Within r2SCAN+rVV10, C14 NbMn₂ is found to have a bulk modulus of 115 GPa.
Bi₂GeS₅ [P1̄, No. 2] was studied in r2SCAN+rVV10, where its computed least direct gap equals 1.92 eV.
The (11-24) surface of FrHgSb [P63/mmc] was studied in r2SCAN+rVV10, where its surface energy equals 0.34 J/m2.
Cr [Pm-3n] was studied in r2SCAN, where its net magnetic moment equals 0.00 μB/atom.
Within r2SCAN, PtGe₂ [Pnnm, No. 58] is found to have a net magnetic moment of 0.00 μB/atom.
Ga₂ZrO₅ [P2₁/c, No. 14] was studied in r2SCAN, where its formation energy equals -2.65 eV/atom.
Within r2SCAN, TiSi [P2₁3, No. 198] is found to have a volume of 15.2 Å³/atom.
Within r2SCAN, NbFe₂Rh₃ [P4mm, No. 99] is found to have a formation energy of -0.34 eV/atom.
In3Sn2As3 [R3m] was studied in r2SCAN+rVV10, where its formation energy equals -0.23 eV/atom.
Within r2SCAN, Ba₂Ca₃O₅ [P2₁/m, No. 11] is found to have a net magnetic moment of 0.00 μB/atom.
Cr₂Ge [I4/mcm, No. 140] was studied in r2SCAN, where its largest atomic moment equals 3.12 μB, its magnetisation equals 0.00 T and its size of the spin polarisation at Fermi level equals 0.00 %.
wurtzite BeTe [P6₃mc, No. 186] (spin polarisation off) was studied in r2SCAN+rVV10, where its computed least direct gap equals 3.20 eV. In the lab, BeTe (zinc blende, F-43m) shows a smallest direct gap of 4.1 eV (300 K, optical reflection).
rutile GeO₂ [P4₂/mnm, No. 136] was studied in AFQMC on cohesion (against r2SCAN), where its correction by AFQMC to the cohesive energy equals 0.07 eV per atom.
Within r2SCAN+U, Sc₂GaTiO₆ [Pbcm, No. 57] is found to have a largest atomic moment of 0.57 μB, a magnetisation of 0.00 T and a lead of parallel spins over the best other order of -130 meV per magnetic atom.
InMo3F12 [R-3m] was studied in r2SCAN, where its largest atomic moment equals 1.71 μB, its magnetisation equals 0.00 T and its lead of parallel spins over the best other order equals -24 meV per magnetic atom.
Within r2SCAN+U, KCuNiF₆(111) surface [P4/nmm, No. 129] (remark: may be polar) is found to have a surface energy of 0.56 J/m2.